Simulation summary

We ran r2SCAN ΔSCF on r2SCAN+rVV10 geometries on a C atom (bonded to 3 H and Ga; one of 3 alike) of intact adsorbed GaMe3 on SiO2(10-10) (α-quartz) hydroxylated with 7.6 vicinal silanols per nm² (at a coverage of 0.76/nm²) (remark: not checked against measurements) and found that its C 1s BE shift relative to C coordinated to 3 H and one Ga in trimethylgallium (TMG) vapor is -0.62 eV, its carbon 1s initial-state core-level shift relative to C bonded to 3 H and Ga in gaseous GaMe3 is 0.17 eV and its screening contribution to the C 1s CLS relative to gas-phase trimethylgallium (C bonded to 3 H and Ga) is -0.79 eV.
When a C atom (bonded to N and 3 C) of intact adsorbed Ta(NtBu)(NEt2)3 on beta-Si3N4 (0001) (clean surface) (at a coverage of 0.67/nm²) is calculated with HSE06 ΔSCF on r2SCAN+rVV10 geometries (remark: not checked against measurements; the surface is metastable, as it has a lower form), the core-level C 1s binding-energy shift (relative to C bonded to N and 3 C in gaseous Ta(NtBu)(NEt2)3) is 1.03 eV.
When a C atom (in C2H5Zn; bonded to 2 H, C and Zn) of the adsorbed product of the step O-H* + ZnEt2 → O-ZnEt* + C2H6 on hydroxylated m-HfO2(-111) termination (per nm²: 2.3 terminal OH, 2.3 μ-OH, 2.3 H2O) (at a coverage of 0.76/nm²) is calculated with r2SCAN ΔSCF on r2SCAN+rVV10 geometries (remark: not checked against measurements; the product may have lower forms), the C 1s binding energy shift referenced to C bonded to 2 H, C and Zn in gaseous diethylzinc is -0.93 eV, the ΔE_i for C 1s relative to C bonded to 2 H, C and Zn in gaseous ZnEt2 is 0.14 eV and the final-state (screening) part of the C 1s shift (relative to C bonded to 2 H, C and Zn in gaseous ZnEt2) is -1.07 eV.